Simulation summary

4H-SiC (P63mc) doped with manganese to 3.0×10²¹ cm⁻³ (6.25% of the silicon sites), ordered array of neutral impurities on quasi-cubic (k) sites, 4 nearest-neighbor C, pure host's r2SCAN lattice, local symmetry 3m, spin-orbit coupling neglected; r²SCAN (remark: not checked against measurements; another form is close in energy, and other methods may prefer it); doping-induced valence band edge shift (aligned at the host cores): -0.171 eV; band-unfolding weight of the VBM state: 74 %; Mn contribution to the valence band maximum: 1.5 %; minority-minus-majority spin splitting of the valence band maximum (VBM): 0.018 eV
(0001) Al$_{0.25}$Ga$_{0.75}$N capped with Al$_2$O$_3$, Ga atom (bonded to 1 O at 1.84 Å and 3 N at 1.94 Å; bonded to the added O; 1.1 Å into the Al0.25Ga0.75N from the interface at the Ga face (0001) of Al0.25Ga0.75N) at a Ga dangling bond (backed by three N) with added OH (charge 0; 0.3 Å into the amorphous Al2O3 from the interface at the Ga face (0001) of Al0.25Ga0.75N) in a stack; PBEsol ΔSCF on HSE06 geometries (remark: atoms' shifts narrowly missed their lab check; one small model of the interface; the glass has partly ordered); Ga 2p core-level shift (CLS) referenced to the same atom in the defect-free cell: 0.39 eV; contribution of initial-state effects to the gallium 2p XPS shift compared with the same atom without the defect: 0.15 eV; final-state contribution to the Ga 2p core-level shift relative to the same atom without the defect: 0.24 eV
AuAl2 (Fm-3m), B trapped at a vacancy of Al, B next to 7 Al and 1 Au, one Au atom moved from its own site to a site of Al; PBEsol on rescaled r2SCAN geometries (remark: not checked against measurements; the lowest interstitial has a host atom off its site, which may take a high barrier to reach); ZPE-uncorrected E$_{bind}$(B_i–vacancy) with attraction taken as positive: 2.23 eV; E$_b$(B–vacancy) for interstitial B (positive = bound, incl. r²SCAN ZPE): 2.23 eV
wurtzite AlN (P6$_3$mc), C$_{\mathrm{N}}$–Zr$_{\mathrm{Al}}$ complex, charge -1, spin 1/2, about Cs symmetry, nucleus: Al with 4 N at 1.87 to 1.93 Å, 2.91 Å from the atom with the most spin, mean of 2 alike; PBEsol on HSE06 geometries; quadrupole coupling constant C$_Q$(²⁷Al): -2.74 MHz; Voronoi spin population of the atom: 0.049 electrons
InGaZnO$_4$ (P2/m), Sn$_{\mathrm{Ga}}$–W$_{\mathrm{In}}$ complex, cation-ordered structure, In site coordinated by 6 O, average distance 2.19 Å, total magnetic moment 1 μB for q = +3 and 2 μB for q = +2; DD-r2SCAN (remark: the same atoms are lower as another defect; the pair isn't bound at some charges; such values missed their lab check); emission linewidth at 0 K for hole capture by the +2 charge state: 0.46 eV
N$_2$H$_4$* → NH$_2$NH* + H* on EtCp-precovered Rh(111) (1.9 EtCp/nm²), supercell area of 1.57 nm²; optB88-vdW//rev-vdW-DF2 (remark: not checked against measurements); Δ$_r$E for separately adsorbed species: -0.18 eV
anatase TiO2 (I41/amd), Ni on Ti's site, charge -2, spin 1, about D2d symmetry; DD-PBE0 on HSE06 geometries; total spin population on the Ni atoms: 1.69 electrons; total spin population on the O atoms: 0.24 electrons; total spin population on the Ti atoms: 0.07 electrons
gaseous AsCl2(NiPr2), name: dichloro(diisopropylamino)arsine; ωB97M-V//ωB97X-D3(BJ) (remark: not checked against measurements); vertical ionization energy: 8.53 eV; EA_adiab: 1.32 eV; anion vertical electron detachment energy (VEDE): 3.52 eV
CoCp2 → CH$_3$CH$_2$OH thermal ALD of Co on Co(0001), doses: 10 Pa for 2 s then 100 Pa for 10 s, with 5 s purges; a mean-field microkinetic model on optB88-vdW//rev-vdW-DF2 (worse than guessing on published processes) (remark: this model missed its lab check; the model has no sink for the precursor's carbon, so any that stays limits growth; saturation is unsure, as dense layers rebuild the surface; no growth of Co, with solid C favoured; that may be false, as this functional puts deposition too far uphill); net areal density of Co atoms added per cycle at 100 °C: 0.00 atoms/nm²; net areal density of Co atoms added per cycle at 200 °C: 0.00 atoms/nm²; net areal density of Co atoms added per cycle at 300 °C: 0.00 atoms/nm²; net areal density of Co atoms added per cycle at 400 °C: 0.00 atoms/nm²
ordered Hf$_{0.5}$Zr$_{0.5}$O$_2$ (Pc), Al$_{\mathrm{Hf}}$–Y$_{\mathrm{Zr}}$ complex, polar orthorhombic phase, Hf and Zr in alternate (001) planes, charge -1, spin 1/2, about C1 symmetry, nucleus: Hf with 7 O at 2.02 to 2.37 Å, 2.37 Å from the atom with the most spin; DD-PBE0 on HSE06 geometries (remark: this charge is never the stable one); Voronoi spin population of the atom: -0.009 electrons
SiHCl$_2$_ad on the NiSi(111) facet terminated by both Ni and Si and already bearing CO at a surface density of 8.6 nm⁻², supercell area of 1.16 nm²; rev-vdW-DF2 (remark: the layer rearranges into a higher form than its reference, and a lower one may exist); minimum Si-Si bond length between adsorbate and surface: 2.38 Å; Cl-Si bond length of the adsorbed species: 2.06 Å; Si-H bond length of the adsorbed species: 1.48 Å
CH$_2$CCHN on the θ-CuAl$_2$(101) surface terminated by Al and Cu; RPBE//rev-vdW-DF2 (remark: the same calculation in rev-vdW-DF2 missed its lab check; the surface itself rearranges); E$_{form}$ (ref. CH$_4$(g), NH$_3$(g), H$_2$(g)): 5.12 eV
Mg3CdTe4 (P-43m), K on Cd's site, an ordered alloy; r2SCAN+rVV10 with HSE06 band edges + a polaron self-interaction correction (remark: not converged with the cell's size; this method missed its lab check on levels); zero-phonon line (ZPL) for electron capture at q = 0: 1.85 eV; lattice relaxation energy for electron capture by the 0 charge state: 0.28 eV; ⟨ħω⟩ (e⁻ capture, initial q = 0): 24 meV; classical CC-diagram barrier to nonradiative electron trapping by a defect of charge 0: 2.25 eV; photoluminescence linewidth at room temperature for recombination of a conduction-band electron with the defect in charge state 0: 0.29 eV
RuAl (Pm-3m), vanadium-for-Ru substitution; RPBE on r2SCAN geometries (remark: not checked against measurements); V impurity formation energy, referenced to bulk V and bulk Ru: 0.68 eV
alpha-quartz GeO2 (P3121), Mg on Ge's site, charge +1, spin 3/2, about C2 symmetry, nucleus: O with 1 Ge at 1.75 Å and 1 Mg at 1.90 Å, 3.06 Å from the atom with the most spin, mean of 2 alike; HSE (remark: a lower, rearranged state exists; the ground state is unsure); ¹⁷O isotropic hyperfine coupling constant: -10.6 MHz; uniaxial hyperfine constant b of the oxygen-17 nucleus (A∥ = a + 2b): -25.0 MHz; ¹⁷O quadrupole coupling constant: 7.73 MHz; asymmetry of the EFG tensor: 0.61; Voronoi spin population of the atom: 0.495 electrons; PAW-sphere s spin population of the atom: 0.007 electrons
Ge–Cl bond-breaking reaction of Ge(OH)$_3$-Cl with HCl in water, associative reaction path, 1 M etchant as a preformed complex, 3 added explicit waters; PBE0-D3(BJ)/SMD//B3LYP-D4 (remark: this method missed its lab check); Gibbs free energy barrier at 25 °C (largest rise from the reactants or any preceding minimum): 23.7 kJ/mol; log10 of the Eyring rate constant per bond (s⁻¹) at 25 °C and 1 M preassociated etchant: 8.6